## 3C-carborundum (space group #216), vacancy-oxygen pair (VSi–OC), S = 3/2 defect in 3C, Q = +1, ~C_3v
PBEsol on HSE06 geometries results
remark: a state with opposed spins is lower; not HSE06's ground state
total net spin on carbon atoms: 2.74 electrons
total net spin on oxygen atoms: 0.03 electrons
total net spin on silicon atoms: 0.23 electrons